Calculated properties

Q: What does PBEsol give for CsK2Nb3O9 (cesium potassium niobium oxide) in P3m1, no. 156?
A: The shear modulus (Hill average) is 28.10 GPa, the Young's modulus (Hill average) is 77.40 GPa, the highest zone-centre vibration of the computed cell is 846.3 cm⁻¹, the Poisson's ratio (Hill average) is 0.378, the longitudinal speed of sound in a polycrystal is 5.223 km/s and the transverse speed of sound in a polycrystal is 2.317 km/s.

Task: estimate the MACE-MPA-0 (machine-learned potential) result for Ti2NbGe3 (titanium niobium germanide) in P-6m2, no. 187.
Answer: shear modulus (Hill average) 37.43 GPa, Young's modulus (Hill average) 102.8 GPa, elastic constant C11 150.6 GPa, elastic constant C12 119.9 GPa, elastic constant C13 123.1 GPa and elastic constant C33 189.4 GPa

Q: What does PET-MAD-S 1.6 (machine-learned potential) give for Sr5CaGa4As8 (strontium calcium gallium arsenide) in C2, no. 5?
A: The shear modulus (Hill average) is 27.68 GPa, the Young's modulus (Hill average) is 69.47 GPa, the highest zone-centre vibration of the computed cell is 246.1 cm⁻¹, the energy of mixing from Ca3Ga2As4 and Sr3Ga2As4 in the C2/c structure is -7.540 meV/atom, the Poisson's ratio (Hill average) is 0.255 and the longitudinal speed of sound in a polycrystal is 4.219 km/s.

Task: estimate the MACE-MPA-0 (machine-learned potential) result for Al1 In1 Li2 S2 Se2 in C2, no. 5.
Answer: shear modulus (Hill average) 18.58 GPa, Young's modulus (Hill average) 47.52 GPa, highest zone-centre vibration of the computed cell 401.3 cm⁻¹, energy of mixing from Li2InAlSe4 and Li2InAlS4 in the I-4 structure 7.546 meV/atom, Poisson's ratio (Hill average) 0.279 and longitudinal speed of sound in a polycrystal 4.254 km/s